Formula, Case, Method, Remark, Result
the aqueous cleavage of the Si-N bond of SiF3-NHSi(CH3)3 (a cluster model of SiCN) by H3PO4, "3 further explicit waters, etchant at 1 mol/L, associative path", ωB97M-V/SMD//B3LYP-D4, this method missed its lab check, electronic energy of INT3 (adduct) relative to the separated reactants -123.2 kJ mol⁻¹; electronic energy of the fourth transition state (hydrogen transfer) relative to the isolated reactants -108.8 kJ mol⁻¹; ΔE_el for separated reactants → Int4 (adduct) -107.8 kJ mol⁻¹; E_elec(PC) rel. to isolated reactants -136.5 kJ mol⁻¹
aqueous cleavage of the Ge-O bond of Ge(OH)3-OSiH3 (a cluster model of SiGe's oxide) by oxalic acid, "extra explicit waters: 3, etchant: 1 M, mechanism: associative", ωB97M-V/SMD//B3LYP-D4, this method missed its lab check, electronic energy of INT3 (adduct) relative to the separated reactants -81.2 kJ mol⁻¹; electronic energy of the fourth transition state (hydrogen transfer) relative to the isolated reactants -66.5 kJ mol⁻¹; ΔE_el for separated reactants → Int4 (adduct) -71.5 kJ mol⁻¹; TS5 (H transfer) ΔE_el vs. infinitely separated reactants -55.6 kJ mol⁻¹; relative electronic energy of adduct IM5 (separated reactants as zero) -60.4 kJ mol⁻¹; electronic energy of the sixth transition state relative to the separated reactants (H transfer) -43.7 kJ/mol